V_O in amorphous In-Ga-Zn-O (In:Ga:Zn = 1:1:4 at. ratio) (sample-averaged) was studied in HSE06 (relaxed in HSE06) (remark: a learned potential made the glass; not checked against measurements), where its long-range migration barrier from the deepest site (charge +2) equals 1.58 eV.
Within HSE06 (relaxed in HSE06), amorphous InGaZnO4 with an O vacancy, quenched at a rate of 3 K/ps (structure 8, 168 atoms per cell) (remark: a learned potential made the glass; not checked against measurements; corrected for the glass's own relaxation) is found to have a long-range migration barrier from the deepest site (charge +2) of 1.77 eV.
Within r²SCAN, V_O in amorphous In-Ga-Zn-O (In:Ga:Zn = 4:1:1 at. ratio) (structure 4, 174 atoms per cell) (remark: a learned potential made the glass; not checked against measurements; corrected for the glass's own relaxation) is found to have a long-range migration barrier from the deepest site (charge +2) of 1.29 eV.
interstitial H in amorphous Ga-Zn oxide (Ga:Zn = 2:1) (168-atom sample no. 1) was studied in HSE (remark: a learned potential made the glass; the activation energy is too high, to judge by measurements), where its long-range migration barrier from the deepest site (charge +1) equals 1.37 eV.
an O vacancy in amorphous In-Ga-Zn oxide (In:Ga:Zn = 1:3:2) (168-atom sample no. 8) was studied in HISS (remark: a learned potential made the glass; not checked against measurements), where its long-range migration barrier from the deepest site (charge +2) equals 1.78 eV.
Within DD-PBE0, V_O in amorphous In-Ga-Zn-O (In:Ga:Zn = 2:1:3 at. ratio) (structure 4, 162 atoms per cell) (remark: a learned potential made the glass; not checked against measurements; corrected for the glass's own relaxation) is found to have a long-range migration barrier from the deepest site (charge +2) of 1.70 eV.
V_O in amorphous In-Ga-O (In:Ga = 1:1 at. ratio) (structure 8, 180 atoms per cell) was studied in r²SCAN (remark: a learned potential made the glass; not checked against measurements), where its long-range migration barrier from the deepest site (charge +2) equals 1.66 eV.
V_O in amorphous In-Ga-Zn-O (In:Ga:Zn = 1:1:2 at. ratio) (structure 5, 162 atoms per cell) was studied in HSE (remark: a learned potential made the glass; not checked against measurements), where its long-range migration barrier from the deepest site (charge +2) equals 1.27 eV.